YAu2Si2 (I4/mmm), +6.75% shear strain between [110] and [001]
functional: HSE06 hybrid DFT
average DOS within approximately ±0.2 eV of the Fermi level: 0.203 states/eV per atom
energy difference ΔE with respect to the unstrained lattice: 18.77 meV atom⁻¹
shear stress σ$_{s}$: 4.812 GPa

B2 S1 Sb1 Zr4 (P-6m2)
functional: r²SCAN+SOC
average DOS within approximately ±0.2 eV of the Fermi level: 0.403 states/eV per atom

Nb1 Ta3 (P4$_{2}$/mmc), using the NbW$_{3}$ cell parameters
functional: HSEsol+SOC
average DOS within approximately ±0.2 eV of the Fermi level: 0.686 states/eV per atom

Ge1 S2 Sc4 Si1 (I-4m2)
functional: rev-vdW-DF2
average DOS within approximately ±0.2 eV of the Fermi level: 0.216 states/eV per atom

Ge2 Sr1 Zn2 (P-3m1)
functional: DFT (PBEsol)
average DOS within approximately ±0.2 eV of the Fermi level: 0.508 states/eV per atom
directionally averaged bare plasma frequency: 4.789 eV
unscreened plasma energy in the basal plane: 5.239 eV
bare c-axis plasma frequency ω$_{p}$,c: 3.732 eV
product of resistivity and electron mean free path, averaged over directions: 13.82 10⁻¹⁶ Ω m²
in-plane ρλ product: 11.41 10⁻¹⁶ Ω m²

Co1 Pd3 (P4/mmm), under biaxial strain of -2% in the (001) plane
functional: DFT (PBEsol)
average DOS within approximately ±0.2 eV of the Fermi level: 0.970 states/eV per atom
average Fermi velocity: 3.827 10⁵ m/s
spin polarization around the Fermi energy: -49.20 %
maximum local spin moment: 2.022 Bohr magnetons
energy difference ΔE with respect to the unstrained lattice: 7.621 meV atom⁻¹
mean in-plane stress (negative in compression): -5.071 GPa
expt.: unstrained Co1 Pd3 (phase not stated): ordered moment = 1.92 μB (for Co, neutron diffraction)

S2 Sc3 (R-3m)
functional: BEEF-vdW
average DOS within approximately ±0.2 eV of the Fermi level: 0.951 states/eV per atom

SrIrGe2 (R-3m)
functional: DFT-LDA
average DOS within approximately ±0.2 eV of the Fermi level: 0.560 states/eV per atom
average Fermi velocity: 4.235 10⁵ m/s
Voigt–Reuss–Hill shear modulus: 33.29 GPa
isotropic Young's modulus in the Voigt–Reuss–Hill (VRH) scheme: 89.10 GPa
elastic stiffness constant C$_{11}$: 183.9 GPa
elastic stiffness constant C$_{12}$: 99.45 GPa